| Crystal | Symmetry | Case | Theory | Remark | Result |
|---|---|---|---|---|---|
| orthorhombic TiSi (titanium monosilicide) | Pnma | titanium atoms randomly occupying silicon lattice sites, 3.1 defects per 100 lattice sites, i.e. 6% of the Si sublattice | DFT (PBEsol) | - | r.m.s. atomic displacement √⟨u²⟩ relative to the lattice sites 0.10 angstrom; largest principal strain against the perfect crystal at equal volume (in any cell, uncertain by up to 2 points) 1.3 % |
| cubic RuSi (ruthenium monosilicide) | Pm-3m | silicon atoms randomly occupying ruthenium lattice sites, 11.8 defects per 100 lattice sites, i.e. 24% of the Ru sublattice | DFT (PBEsol) | the lattice partly rebuilt itself on relaxing; a cell changed shape, which a film might not allow; not fully relaxed | r.m.s. atomic displacement √⟨u²⟩ relative to the lattice sites 0.70 angstrom; largest principal strain against the perfect crystal at equal volume (in any cell, uncertain by up to 2 points) 4.6 % |
| tetragonal WSi2 (tungsten disilicide) | I4/mmm | silicon atoms randomly occupying tungsten lattice sites, 3.2 defects per 100 lattice sites, i.e. 10% of the W sublattice | DFT (PBEsol) | - | r.m.s. atomic displacement √⟨u²⟩ relative to the lattice sites 0.09 angstrom; largest principal strain against the perfect crystal at equal volume (in any cell, uncertain by up to 2 points) 0.6 % |
| cubic ScAl | Pm-3m | aluminum atoms randomly occupying scandium lattice sites, 6.1 defects per 100 lattice sites, i.e. 12% of the Sc sublattice | DFT (PBEsol) | many defects may have changed form on relaxing; a cell changed shape, which a film might not allow | r.m.s. atomic displacement √⟨u²⟩ relative to the lattice sites 0.31 angstrom; largest principal strain against the perfect crystal at equal volume (in any cell, uncertain by up to 2 points) 8.0 % |
| tetragonal Al3Zr (zirconium trialuminide) | I4/mmm | O atoms randomly occupying interstitial sites, Strukturbericht D023, 2.9 defects/100 lattice sites | DFT (PBEsol) | - | r.m.s. atomic displacement √⟨u²⟩ relative to the lattice sites 0.07 angstrom; largest principal strain against the perfect crystal at equal volume (in any cell, uncertain by up to 2 points) 0.9 %; average number of Al neighbors per interstitial atom 3; average number of Zr neighbors per interstitial atom 1 |
| NiAl | Pm-3m | randomly placed interstitial O atoms, 6.1 per 100 lattice sites | DFT (PBEsol) | not fully relaxed | r.m.s. atomic displacement √⟨u²⟩ relative to the lattice sites 0.18 angstrom; largest principal strain against the perfect crystal at equal volume (in any cell, uncertain by up to 2 points) 0.5 %; average number of Al neighbors per interstitial atom 2.2; average number of Ni neighbors per interstitial atom 2 |
| cubic Al3Lu | Pm-3m | vacancies created by randomly removing Al atoms, 5.8 defects per 100 lattice sites, i.e. 8% of the Al sublattice | DFT (PBEsol) | - | r.m.s. atomic displacement √⟨u²⟩ relative to the lattice sites 0.09 angstrom; largest principal strain against the perfect crystal at equal volume (in any cell, uncertain by up to 2 points) 0.3 % |
| orthorhombic TiSi2 (titanium disilicide) | Fddd | phosphorus atoms randomly occupying silicon lattice sites, 11.9 defects per 100 lattice sites, i.e. 18% of the Si sublattice | DFT (PBEsol) | - | r.m.s. atomic displacement √⟨u²⟩ relative to the lattice sites 0.05 angstrom; largest principal strain against the perfect crystal at equal volume (in any cell, uncertain by up to 2 points) 0.4 % |
| cubic HfN (hafnium mononitride) | Fm-3m | titanium atoms randomly occupying hafnium lattice sites, 2.9 defects per 100 lattice sites, i.e. 6% of the Hf sublattice | DFT (PBEsol) | - | r.m.s. atomic displacement √⟨u²⟩ relative to the lattice sites 0.02 angstrom; largest principal strain against the perfect crystal at equal volume (in any cell, uncertain by up to 2 points) 0.3 % |
| cubic Al2Ca | Fd-3m | site-exchange disorder, long-range order parameter S = 0.76, with 1 fully ordered and 0 fully disordered | DFT (PBEsol) | - | r.m.s. atomic displacement √⟨u²⟩ relative to the lattice sites 0.30 angstrom; largest principal strain against the perfect crystal at equal volume (in any cell, uncertain by up to 2 points) 1.2 % |
| hexagonal Co (cobalt) | P63/mmc | H atoms randomly occupying interstitial sites, 6.2 per 100 host sites, ferromagnetic initial configuration | DFT (PBEsol) | - | r.m.s. atomic displacement √⟨u²⟩ relative to the lattice sites 0.03 angstrom; largest principal strain against the perfect crystal at equal volume (in any cell, uncertain by up to 2 points) 0.2 %; average number of Co neighbors per interstitial atom 6 |
| cubic PdAl | P213 | site-exchange disorder, long-range order parameter S = 0.75, with 1 fully ordered and 0 fully disordered | DFT (PBEsol) | - | r.m.s. atomic displacement √⟨u²⟩ relative to the lattice sites 0.21 angstrom; largest principal strain against the perfect crystal at equal volume (in any cell, uncertain by up to 2 points) 1.1 % |